crystal; space group; system; theory; remark; result
Ga1 In1 O4 Zn1; R3m, no. 160; Cd_Ga center, 1 out of 4; DFT-PBEsol; -; substitution energy 3.94 eV
B4 Ta1 Ti1; P6/mmm, no. 191; v_Ti^{0} center, 24-atom supercell, elemental reference states; DFT-PBE; doubtful: it includes the strain energy of another functional's geometry; formation energy 3.44 eV